Simulation summary

* ytterbium copper silicide (YbCu₂Si₂) (space group I4/mmm, #139), (100) facet, 7.8 Å film: r2SCAN+SOC work function 4.2 eV
* titanium ruthenium oxide (TiRuO₄) (space group P2₁/c, #14), (001) facet, 7.3 Å film: r2SCAN work function 5.6 eV
* LaAuIn, (001) film, about 12 Å thick (on the ordered crystal's own axes): AM05 work function 2.5 eV
* (101)-oriented intermetallic RhPdBi₄ surface (space group P4/mmm, #123), 15.4 Å film: PBEsol work function 4.2 eV